Simulation summary

According to optB88-vdW//rev-vdW-DF2, the Ru(PF3)(a) → Ru(a) + PF3(a) step on the Ru(0001) slab with a pre-existing O adlayer of 9.8 atoms per nm² (1.02 nm² cell) (remark: this method puts whole depositions too far uphill; the layer rearranges into a higher form than its reference, and a lower one may exist) has a surface reaction energy ΔE, each adsorbate in its own cell of 0.12 eV.
At the rev-vdW-DF2//r²SCAN+rVV10 level, the reaction MoO2Cl2 → MoO2Cl* + Cl* at a full inhibitor layer of pivalic acid (bound by tBuCOOH → C5H9O* + O* + ½ H2; 2.6 per nm²) on bare Mo(110) (1.54 nm² cell) (remark: not checked against measurements) shows a final-state energy with products adsorbed, relative to reactants at infinite separation of -0.98 eV.